DFT results

DFT-r2SCAN gives lanthanum incorporated on the silicon sublattice in beta-Si3N4 a Bader charge of the La atom in charge state 0 of 1.94 e and a Bader charge of the La atom in charge state -1 of 1.93 e.
DFT-r2SCAN predicts that lanthanum incorporated on the germanium sublattice in GeSi3 (P-4m2, No. 115) (ordered alloy) (remark: may be far off, from a poor partition) has a Bader charge of the La atom in charge state +1 of 1.46 e, a Bader charge of the La atom in charge state 0 of 1.48 e and a Bader charge of the La atom in charge state -1 of 1.45 e.
r²SCAN+rVV10 predicts that lanthanum incorporated on the indium sublattice in InSb has a Bader charge of the La atom in charge state 0 of 1.54 e.
r²SCAN+rVV10 gives La on Mo's site in 2H-MoS2 (P63/mmc) a Bader charge of the La atom in charge state 0 of 1.57 e, a Bader charge of the La atom in charge state -2 of 1.52 e and a Bader charge of the La atom in charge state -3 of 1.48 e.